DFT results

[PBEsol on r2SCAN geometries] orthorhombic Hf0.5Zr0.5O2 capacitor with TiN(111) electrodes, F on O's site (1.4 Å outside the electrode's outer plane that the polarization points away from; nearest its centre are F at 0.0 Å, Ti at 2.2 Å and Ti at 2.2 Å) in a stack (remark: atoms' shifts narrowly missed their lab check; one small model of the interface; atoms move off their sites; the stack's own moments are left out): initial-state shift in the 1s binding energy of one nitrogen atom caused by the defect centered 3.2 Å away = 0.02 eV, initial-state shift in the 1s binding energy of one nitrogen atom caused by the defect centered 3.3 Å away = 0.04 eV, initial-state shift in the 2p binding energy of one titanium atom caused by the defect centered 3.3 Å away = -0.01 eV, initial-state shift in the 1s binding energy of one oxygen atom caused by the defect centered 3.4 Å away = 0.05 eV
[PBEsol on HSE06 geometries] nitrided SiO2 on the (0001) and (000-1) faces of 4H-SiC, O vacancy (charge 0; 0.6 Å into the amorphous SiO2 from the interface at the C face (000-1) of 4H-SiC; nearest its centre are Si at 1.0 Å, C at 1.2 Å and O at 1.8 Å) in a stack (remark: atoms' shifts narrowly missed their lab check; one small model of the interface; a lower structure may be missing): initial-state shift in the 1s binding energy of one nitrogen atom caused by the defect centered 3.5 Å away = -0.11 eV, initial-state shift in the 1s binding energy of one oxygen atom caused by the defect centered 3.6 Å away = -0.02 eV, defect-induced chemical shift of the silicon 2p binding energy (initial state, one atom, lower-valued of 2 environments at 3.7 Å from the defect centre) = 0.01 eV, defect-induced initial-state Si 2p binding-energy shift for one atom 3.7 Å from the defect center (higher-valued of 2 site types at that distance) = 0.08 eV